Simulation summary

Within DFT-PBEsol, YInGa2O6 in P-3m1 is found to have an electron effective mass of 0.29 m_e.

GeSi5N8 in I-4 ((100) biaxial strain, ε∥ = +4.5%, ε⊥ = 0) was studied in optB88-vdW, where its electron effective mass equals 0.58 m_e.

PbAl2HfO6 in Imm2 (-3% biaxial strain in the (010) plane) was studied in DFT-PBE, where its electron effective mass equals 1.14 m_e.

NaK3S2O8 in P-3m1 (under 7.5 GPa) was studied in GLLB-SC, where its electron effective mass equals 0.57 m_e.

Within vdW-DF2, CdI2-type MgI2 in P-3m1 ((0001) in-plane biaxial strain of +1.2%) is found to have an electron effective mass of 0.26 m_e.

MoWS4 in Cm ((100) in-plane biaxial strain of -2.4%) was studied in r2SCAN+D3(BJ) (remark: doubtful), where its electron effective mass equals 0.53 m_e.

Within DFT-PBE, rhombohedral LaFeO3 in R-3c (-4.5% biaxial strain in the (0001) plane) is found to have an electron effective mass of 0.93 m_e.

Within DFT (LDA), AlGaSc2O6 in P-6m2 (under 4 GPa) is found to have an electron effective mass of 0.59 m_e.

Mg2RbAsSe in I-4m2 (at the lattice parameters of RbCd2AsSe) was studied in BLYP, where its electron effective mass equals 0.12 m_e.

Mg5S3Se2 in R3m was studied in DFT (LDA), where its electron effective mass equals 0.21 m_e.

Al4P2AsSb in P-42m was studied in DFT-PBE, where its electron effective mass equals 0.20 m_e.

Within DFT-PBE, cubic AlAs (-2.4% [001] uniaxial strain) is found to have an electron effective mass of 0.34 m_e. Experimentally, unstrained AlAs (F-43m) has an electron mass of 0.71 m_e (density-of-states, X minimum).

Within DFT-PBEsol, H2CdGeO4 in Pm ((001) in-plane biaxial strain of -3%) is found to have an electron effective mass of 0.26 m_e.

NbCl5 in I4/m was studied in PBE+rVV10L, where its electron effective mass equals 1.30 m_e.

Within DFT-PBE, Ti3SiO8 in P2/m ((001) in-plane biaxial strain of -1.2%) (remark: doubtful) is found to have an electron effective mass of 0.98 m_e.

SnO in Cmc21 (under 0.5 GPa) was studied in SCAN, where its electron effective mass equals 0.27 m_e.

W2Se3Te in Imm2 (-3.6% biaxial strain in the (010) plane) was studied in PBE+D3(BJ) (remark: doubtful), where its electron effective mass equals 0.35 m_e.

GeTiO4 in P63mc was studied in r2SCAN+D3(BJ), where its electron effective mass equals 4.17 m_e.

Within DFT-PBEsol, SnCdO3 in C2/m ((010) in-plane biaxial strain of +2%) (remark: doubtful: the gap is so narrow that the bands may be inverted) is found to have an electron effective mass of 0.11 m_e.

Within DFT-r2SCAN, Zr3HfO8 in Amm2 ((010) in-plane biaxial strain of +1%) is found to have an electron effective mass of 0.90 m_e.

t-Se was studied in r2SCAN+D3(BJ), where its electron effective mass equals 0.21 m_e.

PbCdTe2 in P3m1 was studied in DFT (LDA), where its electron effective mass equals 0.29 m_e.

InKTe2 in I4/mcm ((110) in-plane biaxial strain of +3%) was studied in GLLB-SC, where its electron effective mass equals 0.37 m_e.

Hf2LaNaO6 in P4/mmm was studied in DFT-PBEsol (remark: doubtful), where its electron effective mass equals 0.58 m_e.

Within DFT-r2SCAN, NaCsGeF6 in F-43m is found to have an electron effective mass of 0.66 m_e.

ZnCd3S4 in Pm ((001) biaxial strain, ε∥ = +1%, ε⊥ = 0) was studied in DFT-PBEsol, where its electron effective mass equals 0.12 m_e.

Within DFT-PBE, Mg4Zn3O7 in R-3m (-1.2% biaxial strain in the (0001) plane) is found to have an electron effective mass of 0.33 m_e.

Sn2CdGeO4 in Cm was studied in DFT-PBEsol, where its electron effective mass equals 0.82 m_e.

Ga2InN3 in P3m1 was studied in GLLB-SC, where its electron effective mass equals 0.13 m_e.

Cd5Se2Te3 in I-4m2 (under 1 GPa) was studied in DFT-PBEsol, where its electron effective mass equals 0.06 m_e.

LiLuH2F2 in R3m was studied in PBE+D3(BJ) (remark: doubtful), where its electron effective mass equals 3.06 m_e.

Within DFT (LDA), InGa5P6 in P3m1 is found to have an electron effective mass of 0.17 m_e.